[HSEsol] Li3LuO3 (P21/c): net magnetization = 0.00 μ_B/atom